First-principles data

formula; case; functional; bond order (Wiberg) of the Si–Sb linkage to the departing fragment; partial charge on the central Si from IAO population analysis [e]; net atomic charge of the leaving Sb from IAO population analysis [e]; Wiberg bond index of the forming Si–O bond
first transition state in the aqueous cleavage of the Si-Sb bond of SiH2(OH)-SbH2 (a cluster model of antimony-doped silicon) by water (helped by H3PO4); "3 further explicit waters, etchant at 1 mol/L, direct path with no adduct; at this point: Si-O forms, Si-Sb breaks and H transfer"; ωB97M-V/SMD//B3LYP-D4; 0.44; 1.20; -0.34; 0.57